K2Fe2Sn3O10 (R3, rhombohedral) by r2SCAN+U -> computed band-gap energy 1.35 eV
LiMo4O8 (Pm, monoclinic) by r2SCAN+U -> average volume per atom 12.2 Å³/atom
β-rhenium dioxide by GGA-PBE -> computed band-gap energy 0.00 eV
IrTe2I (Pca21, orthorhombic) by r2SCAN+rVV10 -> magnetization M 0.00 μB/atom
BaNi2F7 (R-3m, rhombohedral) by r2SCAN+U (remark: the magnetic order is undecided) -> magnetization M 0.30 μB/atom
HgSc2Se4 (P2/m, monoclinic) by r2SCAN+rVV10 -> K_0 34 GPa
La4Zr3O12 (P1, triclinic) by GGA-PBE -> average volume per atom 15.1 Å³/atom
TiNbO2 (P4mm) by r²SCAN -> ρ 6.06 g/cm³, atomisation energy per atom 6.66 eV atom⁻¹, N(E_F) 0.39 per eV per atom